DFT results

Compound & Symmetry & System & Method & Remark & Formation energy from the elements [eV/atom] \\
\hline
rhombohedral WLi$_6$O$_6$ & R$\bar{3}$ & - & HSE06 & - & -2.20 \\
BaMg6Li2Au2 & Amm2 & - & PET-OMAD-S (machine-learned potential) & - & -0.29 \\
tetragonal Al$_4$CuIr$_5$ & P4/mmm & - & optB88-vdW & doubtful: it includes the strain energy of another functional's geometry & -0.76 \\
Ca3Ag2Al & P4/mmm & - & rMS-RPBEl & - & -0.23 \\
Hg2MnPN4 & Fmm2 & - & LDA & doubtful: it includes the strain energy of another functional's geometry & 0.06 \\
monoclinic Sr$_2$Ge$_3$O$_8$ & C2/m & - & LDA & doubtful: it includes the strain energy of another functional's geometry & -2.51 \\
Mo3W3Sn2 & R-3 & - & r2SCAN & - & 0.22 \\
tetragonal Au$_3$Y$_4$Sb & I4/mmm & - & BEEF-vdW & - & -0.83 \\
orthorhombic BiCa$_2$KO$_5$ & Immm & - & LDA & doubtful: it includes the strain energy of another functional's geometry & -2.10 \\
monoclinic AlIn$_4$N$_3$P$_2$ & Cm & - & PET-OMAD-S (machine-learned potential) & - & -0.18 \\
monoclinic VTiHf$_2$O$_8$ & C2/m & - & PBEsol & - & -3.15 \\
orthorhombic HfAu$_2$BaTe$_4$ & I222 & - & MS0 & doubtful: it includes the strain energy of another functional's geometry & -0.75 \\
monoclinic Pd$_2$Co & C2/m & moments aligned ferromagnetically & HSE06 & doubtful: it includes the strain energy of another functional's geometry & -0.27 \\
tetragonal PdCaBN & P4/nmm & - & SevenNet-l3i5 (machine-learned potential) & - & -0.95 \\
HfZrPd6 & P4/mmm & - & r2SCAN & - & -0.85 \\
Ti2I5Br & Cm & - & HSE06 & doubtful: it includes the strain energy of another functional's geometry & -1.20 \\
rhombohedral ZnSnPb$_2$Te$_4$ & R$\bar{3}$m & - & OFR2 & doubtful: it includes the strain energy of another functional's geometry & -0.32 \\
rhombohedral Ir$_4$As$_4$Te$_3$Se & R3 & - & mBEEF & doubtful: it includes the strain energy of another functional's geometry & -0.50 \\
α-CO & P213 & - & HSE06 & doubtful: it includes the strain energy of another functional's geometry & -0.34 \\
orthorhombic InLa$_2$Te & Pmmm & - & SCAN+rVV10 & - & -1.16 \\
hexagonal VTaNa$_2$S$_4$ & P$\bar{6}$ & - & r2SCAN & - & -1.31 \\
BaLi4Se3 & Cmcm & - & optPBE-vdW & doubtful: it includes the strain energy of another functional's geometry & -1.52 \\
rhombohedral SbScO$_3$ & R3m & - & PBEsol & - & -2.47 \\
Sb2B2P3As & P3m1 & - & rSCAN & - & 0.05 \\